formula, space group, method, result
TiTa2Se6, P-31m, optB86b-vdW, total magnetic moment per atom 0.00 μB per atom
YHI, R-3m, r2SCAN+rVV10, volume 23.3 Å³ per atom
KNi3Bi4As, P6/mmm, DFT-r2SCAN, ρ 8.17 g/cm3; E_coh 3.03 eV per atom; N(E_F) 0.40 per eV per atom
KAg2VS4, I-42m, DFT-HSE06, calculated E_g (direct) 0.44 eV